V7SbO20 in P1 by HSE06 → calculated band gap E_g 2.93 eV